| Crystal | Space group | Method | Remark | Atomic volume [Å³ per atom] |
|---|---|---|---|---|
| BaSrAl4O8 | P1 | DFT-r2SCAN | - | 14.4 |
| I6Na2Re | P-31m, No. 162 | rVV10 | not the ground state | 37.1 |
| Pt4Rh3 | Fmmm, No. 69 | PET-OMat-S (machine-learned potential) | - | 14.9 |
| Ti2W2CoPt3Si8 | C2/m | DFT-PBEsol | - | 14.1 |
| Ca3CuN2O | P4/mmm, No. 123 | r²SCAN+rVV10 | - | 14.7 |
| AlCa3Ir6Nb3Zn2 | F222, No. 22 | MACE-MPA-0 (machine-learned potential) | - | 19.4 |
| Ag2CdSiTe4 | I-42m, No. 121 | DFT-r2SCAN | - | 31.5 |
| Ti3Pt3Ge2Si | Imm2 | DFT-r2SCAN | - | 17.3 |
| Co3La8Pd | R-3m, No. 166 | MACE-MPA-0 (machine-learned potential) | - | 30.7 |
| Ir4RuW5 | P4/mmm, No. 123 | DFT-PBEsol | - | 14.7 |
| Sc2IrCo | Fm-3m | DFT-PBEsol | - | 15.5 |
| CuSb2U | P4/nmm, No. 129 | DFT-PBEsol | - | 21.4 |
| Ba2GeO2Te2 | P21/m, No. 11 | DFT-PBEsol | - | 25.3 |
| BaSn5Te6 | C2/m, No. 12 | SevenNet-0 (machine-learned potential) | - | 35.2 |
| Al3Ni5 | Cmmm, No. 65 | PET-OMat-S (machine-learned potential) | - | 11.6 |
| BiO2S3SbSr2 | Cm, No. 8 | DFT-HSE06 | - | 22.4 |
| Co2MnNi | P4/mmm, No. 123 | PET-OMat-S (machine-learned potential) | - | 11.1 |
| MgPt2Ti2 | P4/mbm, No. 127 | DFT-r2SCAN | - | 16.9 |
| ordered Mg0.4Cd0.2Zn0.4Se | I-4m2, No. 119 | r²SCAN+D4 | - | 25.0 |
| As4BeCdPbSn | I-4, No. 82 | MACE-MPA-0 (machine-learned potential) | - | 26.4 |
| CdMnNbO6Zn | P1, No. 1 | DFT-r2SCAN | - | 11.3 |
| ordered MgSn0.5Si0.5P2 | I-4, No. 82 | DFT-r2SCAN | - | 22.9 |
| CCa2GaNi2 | Immm, No. 71 | MACE-MPA-0 (machine-learned potential) | - | 18.3 |
| AgInO8SSe | Cm, No. 8 | DFT-r2SCAN | - | 14.0 |
| ordered ScPt2Si0.5Ge0.5 | Amm2, No. 38 | DFT-HSE06 | - | 16.2 |
| Ba2Si3 | Cmcm, No. 63 | PET-OMat-S (machine-learned potential) | - | 27.8 |
| CuPdSc2 | P4/mmm, No. 123 | PET-OMAD-S (machine-learned potential) | - | 17.0 |
| AlCoIrMn | F-43m, No. 216 | DFT-r2SCAN | - | 12.7 |
| BaPZn | C2/m, No. 12 | DFT-PBEsol | - | 26.3 |
| Sc4Co6InGa | P-3m1 | PET-OMat-S (machine-learned potential) | - | 14.9 |
| Ni3Sc4Sn | C2/m, No. 12 | DFT-PBEsol | - | 16.8 |
| Ga5PAs3Sb | Imm2 | DFT (LDA) | - | 23.0 |